- rhombohedral BiSbSe3 (R3m): MACE-MPA-0+D3(BJ) (machine-learned potential) bulk modulus B0 36 GPa
- MgCdZnO3 (Cmc21): SevenNet-l3i5 (machine-learned potential) bulk modulus B0 107 GPa